PET-OMAD-S (machine-learned potential) gives orthorhombic CuIrZr (space group Cmcm, No. 63) (remark: without LO-TO splitting) a top zone-centre optical mode of 235 cm⁻¹.
PBEsol gives tetragonal GaCaN (space group P4₂/mmc, No. 131) a calculated bandgap of 0.00 eV.
TPSS predicts that cubic PtTi₃N (space group Pm-3m, No. 221) (at the lattice parameters of Cr₃PtN) has a mean density of states in a window of roughly ±0.2 eV centred on EF of 0.696 states/eV per atom.
GW (G₀W₀@HSE06) gives trigonal Be₂Hg₂SSe₃ (space group P3m1, No. 156) a calculated bandgap of 1.11 eV.
PBEsol predicts that monoclinic Zn₂Ba₃As₄ (space group C2/m, No. 12) has a calculated bandgap of 0.00 eV.
PET-MAD-S 1.6 (machine-learned potential) predicts that Ti4Si3Pt (space group Cmmm) has a Voigt–Reuss–Hill shear modulus of 83.93 GPa, an E_VRH of 213.9 GPa, a Poisson's ratio νH in the Hill approximation of 0.275, a polycrystalline longitudinal elastic wave velocity vl of 6.317 km s⁻¹, an aggregate shear-wave velocity VS of 3.522 km s⁻¹ and a Debye temperature (elastic) of 479.4 K.
r2SCAN gives cubic LiCa (space group Pm-3m, No. 221) a mean density of states in a window of roughly ±0.2 eV centred on EF of 0.847 states/eV per atom and a ⟨vF⟩ of 6.049 10⁵ m/s.
PBEsol predicts that Zn2PN3 (space group Cmc21) (+2% biaxial strain in the (010) plane) has a volume per atom of 10.7 Å³ per atom.
rVV10 gives rutile-type RuO₂ (strained +5.4% in shear between [110] and [001]) a mean density of states in a window of roughly ±0.2 eV centred on EF of 0.620 states/eV per atom, a strain energy per atom of 10.57 meV per atom and a shear stress τ of 5.778 GPa.
PBEsol predicts that rhombohedral Cr₂Mo₆Ti₃Zr (space group R3m, No. 160) has a volume per atom of 15.9 Å³ per atom.
GW (G₀W₀@PBEsol) gives trigonal SnGeHfO₆ (space group P312, No. 149) a calculated direct gap Eg,dir of 3.504 eV.
PBEsol predicts that SrTaN2 (space group R-3m) (on the lattice of CaTaN2) has a lowest q = 0 optical phonon frequency ν_opt (minus sign if imaginary) of 144.0 cm⁻¹.
HSE06+BSE predicts that scheelite-type VYO₄ ((100) in-plane biaxial strain of -1%) has an electron–hole binding energy of the lowest direct excitonic state of 0.969 eV, an excitation energy of the lowest-lying bright excitonic state of 3.738 eV and a refractive index n at 589 nm with electron-hole interaction of 2.276. Experiment gives unstrained VYO4 (tetragonal, I41/amd) a refractive index of 2.1 (single crystal, average index).
PET-OMat-S (machine-learned potential) predicts that tetragonal LaBaS₂F (space group P4/nmm, No. 129) ((100) in-plane biaxial strain of +1%) has a strain energy per atom of 1.603 meV per atom and a ⟨σ∥⟩ (tension positive) of 0.972 GPa.
r2SCAN predicts that orthorhombic WTiGe₄ (space group F222, No. 22) has a bulk resistivity at room temperature of 62.1 μΩ·cm.
DD-RSH-CAM gives trigonal Mo₂InKO₈ (space group P-3m1, No. 164) a calculated bandgap of 8.20 eV.
rVV10 gives monoclinic ordered Ga₂Se₁.₅Te₁.₅ (space group Cm, No. 8) (remark: doubtful: it relaxed to a cell whose proportions differ from the given one's by over 8%) a hole effective mass (harmonic mean over directions) of 0.225 m_e.
r²SCAN+rVV10 gives hexagonal BN (space group P-6m2, No. 187) (at 3 gigapascals) (remark: doubtful: two programs disagree under rev-vdW-DF2) a κl,avg (300 K) of 303.3 W/(m K), a κph(300 K) perpendicular to the c axis of 447.3 W/(m K) and an orientation-averaged phonon thermal conductivity at 300 K for isotopically pure material of 369.6 W/(m K). Experiment gives BN (hexagonal) at ambient pressure a thermal conductivity of 0.62 W/(cm K) (in the basal plane, 293 K, pyrolytic (CVD), turbostratic). Experiment gives BN (zincblende, F-43m) at ambient pressure a thermal conductivity of 7.4 W/(cm K).
optB88-vdW gives PtSnSeS2 (space group C2/m) (-2.25% biaxial strain in the (010) plane) a strain energy per atom of 4.120 meV per atom and a ⟨σ∥⟩ (tension positive) of -1.214 GPa.
r²SCAN+D3(BJ) predicts that orthorhombic InPS₃ (space group Cmc2₁, No. 36) (remark: without LO-TO splitting) has a top zone-centre optical mode of 442 cm⁻¹.
r²SCAN+D3(BJ) gives rhombohedral ordered GaTe₀.₅S₀.₅ (space group R3m, No. 160) (at 1 gigapascals) a volume per atom of 25.0 Å³ per atom.
r2SCAN predicts that orthorhombic Li₃PdIr₂ (space group Cmmm, No. 65) has a mean density of states in a window of roughly ±0.2 eV centred on EF of 0.764 states/eV per atom.
PBEsol gives orthorhombic Zn₃CdTe₃Se (space group Pmm2, No. 25) a bulk modulus B of 50 GPa.
LDA gives orthorhombic CoBa₂O₃ (space group Immm, No. 71) a total magnetic moment per atom of 0.25 μB/atom.
HSE06 gives Mg2CdZn2S5 (space group R3m) a conduction-band effective mass of 0.22 m_e.
r2SCAN gives trigonal Tl₂Lu₂SSe₃ (space group P3m1, No. 156) a formation energy of -1.59 eV/atom.
r2SCAN gives tetragonal MoBaO₄ ((001) in-plane biaxial strain of +1.5%) a lattice strain Δd/d0 of the (001) planes of -1.523 %.
LDA predicts that tetragonal ordered SnS₀.₅Se₀.₅ (space group I4₁/amd, No. 141) (at 2 gigapascals) has a volume per atom of 23.5 Å³ per atom.
LAK gives hexagonal NiRhTa (space group P6₃/mmc, No. 194) (remark: doubtful) a mean density of states in a window of roughly ±0.2 eV centred on EF of 0.392 states/eV per atom.
r2SCAN gives monoclinic CdCu₂SiS₂Se₂ (space group C2, No. 5) a volume per atom of 20.7 Å³ per atom.
r²SCAN+D3(BJ)-ATM predicts that cubic ZnRbCsTe (space group F-43m, No. 216) has a conduction-band effective mass of 0.37 m_e.
PBEsol gives Mg3ZnO4 (space group Pm-3m) (-1.5% uniaxial strain along [111]) a calculated bandgap of 2.28 eV.